Simulation summary

When Sr3AlO (Pm-3m) (lattice fixed to that of Sr3InO) is calculated with optB88-vdW, the D(E) averaged from about 0.2 eV below to about 0.2 eV above E_F is 1.011 states/eV per atom.
We ran PBEsol on SrPtO3 (Imma) (+1% biaxial strain in the (100) plane) and found that its atomic volume is 12.5 Å^3/atom.
We ran PET-OMAD-S+D3(BJ) (machine-learned potential) on Al2Te2ClBr (Cm) and found that its E_f is -0.81 eV atom⁻¹.
When Ta2W4Mo (R-3m) is calculated with r²SCAN+SOC, the E_f is -0.13 eV atom⁻¹.
We ran r2SCAN on In3GaP2Sb2 (R3m) (+2.4% equibiaxial strain in (0001)) and found that its a-axis length is 4.430 Å, its c-axis lattice parameter is 42.02 Å, its theoretical density is 5.019 g/cm3, its average nearest-neighbor distance is 2.597 Å, its shortest In–X distance (X in the first shell) is 2.568 Å and its longest In–neighbour distance in the first coordination sphere is 2.831 Å.
In experiments on AgGaSe2 (chalcopyrite, I-42d), the band gap is 1.8 eV (298 K). We ran HSE06 on AGSe (P-4m2) and found that its calculated smallest valence-to-conduction band gap at the same k-point is 0.937 eV.
When CsAgMgTe2 (I-4m2) (-1.5% uniaxial strain along [100]) is calculated with HSE06, the calculated band gap E_g is 2.43 eV.
When HgO (P3221) is calculated with HSE06, the calculated smallest valence-to-conduction band gap at the same k-point is 2.785 eV.
When gallium niobate (F-43m) is calculated with optB88-vdW, the conduction-band effective mass is 2.75 mₑ.
When AlIn3Te4 (Pm-3m) is calculated with LDA (remark: without LO-TO splitting), the ω_max(Γ) is 136 cm^-1.
We ran r2SCAN on Mn2Ge (P6_3/mmc) (-0.5% equibiaxial strain in (0001)) and found that its atomic volume is 13.6 Å^3/atom.
When L12 TaRh3 is calculated with rVV10, the lowest zone-centre optic mode frequency (negative when imaginary) is 124.1 cm^-1.
When ZrSiC2 (P3m1) (-1.2% equibiaxial strain in (0001)) is calculated with r2SCAN, the atomic volume is 13.2 Å^3/atom.
When OsBi2 (Pnnm) is calculated with SevenNet-l3i5 (machine-learned potential), the atomic volume is 24.4 Å^3/atom.
When SrNbNO2 (I4cm) ([110] axis strained by +1%, remaining dimensions unchanged) is calculated with HSE06, the average nearest-neighbor distance is 2.040 Å, the shortest Nb–X distance (X in the first shell) is 1.803 Å and the longest Nb–neighbour distance in the first coordination sphere is 2.035 Å.
When CaPdRuSiGe (C222_1) is calculated with rev-vdW-DF2, the polycrystalline P-wave velocity is 5.390 km s⁻¹, the v_t (polycrystal) is 3.056 km s⁻¹ and the Debye temperature from elastic constants is 387.1 K.
When MgAu2GeO4 (I-4) is calculated with MACE-MPA-0 (machine-learned potential), the E_f is -1.15 eV atom⁻¹.
When SrCo2As2 (I4/mmm) is calculated with r2SCAN, the magnetization M is 0.28 Bohr magnetons per atom.
When MgAg2Zn (P4/mmm) is calculated with PBEsol, the D(E) averaged from about 0.2 eV below to about 0.2 eV above E_F is 0.256 states/eV per atom, the direction-averaged ω_p is 8.751 eV, the ab-plane unscreened plasma frequency is 8.691 eV, the unscreened plasma frequency along c is 8.871 eV, the product of resistivity and electron mean free path, averaged over directions is 8.662 10⁻¹⁶ Ω m² and the basal-plane ρλ is 8.764 10⁻¹⁶ Ω m².
We ran HSE06 on CrAl (Pm-3m) (remark: not the ground state) and found that its D(E) averaged from about 0.2 eV below to about 0.2 eV above E_F is 0.257 states/eV per atom, its spin polarization near the Fermi level is -21.78 % and its maximum atom-resolved spin moment is 3.069 μB.
We ran PBEsol on CaRhN (P4/mmm) (remark: without LO-TO splitting) and found that its ω_max(Γ) is 840 cm^-1.
When RbTlIn2Cl4 (P2/m) (+2.4% biaxial strain in the (010) plane) is calculated with HSE06, the calculated smallest valence-to-conduction band gap at the same k-point is 2.913 eV.
When KNaAsH (P3m1) is calculated with r2SCAN, the highest Gamma-point phonon wavenumber of the calculated cell is 2038 cm^-1.
As measured, GaAs (zincblende, F-43m) has a band gap of 1.4 eV. We ran r²SCANh on SC16 gallium(III) arsenide and found that its calculated smallest valence-to-conduction band gap at the same k-point is 0.158 eV.